Sn7Ag5Sr (Imm2, #44)
functional: r²SCAN
density of states at the Fermi level: 0.36 per eV per atom